Calculated properties

| Formula | Space group | Case | Method | Remark | Result |
|---|---|---|---|---|---|
| C4 Nb1 Ti2 W1 | R-3m | neutral W vacancy, 32-atom simulation cell | AM05 | - | density of electronic states g(E) within roughly 0.4 eV on either side of the Fermi level 0.295 states/eV per atom |
| C3 Hf1 Nb2 | P-3m1 | (10-10)-oriented surface, 5.5 Å thick film | GGA-PBEsol | - | surface energy 3.9 J m⁻² |
| ZrTiTe4 | P2/m | Na substituting for Ti, 1 in 4 | r²SCAN+D3(BJ) | - | cell length a 6.557 Å; b-axis lattice constant 3.947 Å; c-axis length 6.813 Å; mean dopant-site bond length (CN = 6) 3.034 Å; volumetric strain based on volume per atom 1.702 % |
| Mg1 Se2 Zn1 | Pna2_1 | - | GGA-PBEsol | - | calculated direct gap Eg,dir 1.936 eV |
| In3 Sn5 | Pmmm | neutral Sn self-interstitial, 32-atom simulation cell | BEEF-vdW | - | density of electronic states g(E) within roughly 0.4 eV on either side of the Fermi level 0.508 states/eV per atom |
| Ga1 Si2 Y2 | P4/mbm | neutral Y on the Ga site, 30-atom supercell, referenced to the pure elements | DFT-LDA | doubtful: it includes the strain energy of another functional's geometry | formation energy E_f -0.2 eV |
| C3 Cr2 N1 Ti2 | R-3m | neutral Ti vacancy, 32-atom supercell, referenced to the pure elements | SevenNet-l3i5 (machine-learned potential) | - | formation energy E_f 4.5 eV |
| Ag1 Hg1 Rb1 Se2 | C2/m | Ni dopant on an Ag site, 1 in every 6 substituted | r²SCAN+rVV10 | doubtful: the moment doesn't fit the electron count, so bands are partly filled on this k-mesh | total spin magnetic moment of the cell 1.111 μB; maximum site-projected spin moment 0.966 μB |
| delafossite LaCuO2 | R-3m | - | BLYP | - | calculated largest gap near EF 2.728 eV; calculated electronic gap between occupied and empty levels 2.728 eV |
| N2 Ta1 Ti2 V1 | P4mm | - | BLYP | - | calculated band gap 0.0 eV |
| Au9Ag2Sn | P4/mmm | neutral Ag vacancy, 24-atom cell, from the pure elements | HSE | doubtful: it includes the strain energy of another functional's geometry | formation energy E_f 0.8 eV |
| Ag1 Pd2 Sn1 | Fm-3m | (110)-oriented surface, 9.0 Å thick film | r²SCAN+SOC | - | density of electronic states g(E) within roughly 0.2 eV on either side of the Fermi level 0.415 states/eV per atom |